Simulation summary

With r²SCAN, we obtain for an In atom (bonded to 6 O; 3.73 Å from the defect) at an O vacancy holding one H (charge +1; as H on metal; the missing O was bonded to 2 In and 2 Ga; nearest metals Ga at 1.9 Å, In at 2.2 Å, Ga at 2.6 Å, In at 2.8 Å and In at 3.5 Å) in amorphous InGaZnO₄ quenched at 270 K/ps (remark: not checked against measurements; a learned potential made the glass; without the cell's charged background, about 0.2 eV higher per unit of positive charge; with the core hole its sign may differ) an initial-state In 1s core-level binding energy shift relative to the In average in the defect-free film of -0.22 eV and a defect-induced initial-state shift in the In 1s binding energy of the same atom of -0.03 eV.